DFT results

We ran DFT-PBEsol on GeSn2N4 (Pm) and found that its effective mass of electrons is 0.14 mₑ.
We ran DFT-r2SCAN on a slab cut parallel to the (110) plane of IrAl (t ≈ 11 Å, outermost Al atoms replaced with W) and found that its density of states within about 0.2 eV of the Fermi energy is 0.609 states/eV per atom.
We ran DFT-PBEsol on FeCo3Ni4B4 (Amm2) and found that its density of states within about 0.4 eV of the Fermi energy is 0.893 states/eV per atom, its spin polarization near the Fermi level is -26.85 %, its highest spin moment of any atom is 1.909 μB and its mixing energy relative to FeNiB and CoNiB in the Fmmm structure is 4.764 meV per atom.
When La6YLuO12 (R-3) is calculated with revPBE (remark: doubtful: it includes the strain energy of another functional's geometry), the mixing energy relative to La3YO6 and La3LuO6 in the R-3 structure is 4.974 meV per atom.
When Cu substituting for Zn in ZnSiN2 (R3m) (under -1% of biaxial strain in the (0001) plane (on the ordered crystal's own axes), 1 in 7) is calculated with DFT-PBE (remark: doubtful), the net spin magnetic moment per cell is 0.999 μB and the highest spin moment of any atom is 0.324 μB.
When the (110) surface of zinc-blende AlAs (F-43m) (10.1 Å film) is calculated with DFT-PBEsol, the ionization energy is 5.4 eV. Measurements on AlAs (F-43m) find an ionisation energy of 6 eV.
We ran DFT-r2SCAN on the (010) surface of HfMoAs4 (Cm) (8.4 Å film) and found that its workfunction is 4.5 eV.
We ran DFT-PBE on the (11-20) surface of In2Ga2P3As (R3m) (d_slab = 4.1 Å) and found that its E_surf is 0.4 J/m².
When a neutral interstitial hydrogen atom in RuIn2 (Fddd) (simulation box of 24 atoms) is calculated with DFT-r2SCAN, the density of states within about 0.4 eV of the Fermi energy is 0.291 states/eV per atom.
We ran PET-MAD-S 1.6 (machine-learned potential) on the (10-11) surface of BaCd2Sb2 (P-3m1) (d_slab = 7.5 Å) and found that its E_surf is 0.3 J/m².
When the (110) surface of TiGeSi (F222) (d_slab = 4.2 Å) is calculated with DFT-PBEsol, the E_surf is 1.9 J/m².
When Mo3WSi8 (Immm) is calculated with CHGNet 0.3.0 (machine-learned potential), the average volume per atom is 14 Å³ per atom.
When a sheet of alpha-PbO (P4/nmm) (5 layers) is calculated with PBE0@PBE, the computed band gap Eg is 2.9 eV. Measurements on bulk PbO (tetragonal, P4/nmm) find a band gap of 1.9 eV (indirect).
We ran DFT-r2SCAN on GaAlAs2 (Pmn21) and found that its unit-cell parameter a is 4.014 Å, its b-axis length is 8.026 Å, its c-axis length is 5.666 Å, its density is 4.487 g/cm3, its average nearest-neighbor distance is 2.453 Å and its separation of the closest pair of atoms is 2.453 Å.
We ran DFT (LDA) on the (11-20) surface of ScGa3C3 (P-6m2) (6.9 Å film) (remark: doubtful: it includes the strain energy of another functional's geometry) and found that its E_surf is 0.4 J/m².
We ran vdW-DF-cx on the (11-20) surface of GaBN2 (P3m1) (d_slab = 8.6 Å) and found that its conduction band minimum below the vacuum level is 3.0 eV.
We ran PW91 on In substituting for Si (next to 4 Si) in Si5Ge3 (P-43m) (20% In) (remark: doubtful) and found that its net spin magnetic moment per cell is 0.001 μB and its highest spin moment of any atom is 0.000 μB.
When Nb2W2Se7Te (Cm) is calculated with MACE-MPA-0 (machine-learned potential) (remark: doubtful: it includes the strain energy of another functional's geometry), the formation energy from the elements is -0.6 eV per atom.
We ran PET-OMat-S (machine-learned potential) on MnFe3 (P-6m2) and found that its average volume per atom is 10 Å³ per atom.
When manganese incorporated on the iron sublattice (4-fold site) in Fe3O4 (Fd-3m) (site fraction 1/12) is calculated with DFT-r2SCAN (remark: not the ground state), the density of states within about 0.4 eV of the Fermi energy is 0.594 states/eV per atom, the spin polarization near the Fermi level is -43.00 %, the net spin magnetic moment per cell is 56.37 μB and the highest spin moment of any atom is 4.368 μB.
When Ti2CN (P4/mmm) is calculated with PW91, the formation energy from the elements is -1.5 eV per atom.
We ran DFT-PBEsol on a (110) film of NiFe (about 9 Å thick ({100} on the underlying cubic axes)) (remark: doubtful) and found that its spin polarization near the Fermi level is -69.99 %.
When the (11-20) surface of hexagonal LiO (P63/mmc) (d_slab = 6.3 Å) is calculated with PW91, the conduction band minimum below the vacuum level is 2.2 eV.
We ran MACE-MPA-0 (machine-learned potential) on O substituting for N in ZrN (P-3m1) (1 in 18) and found that its substitutional energy is -1.8 eV.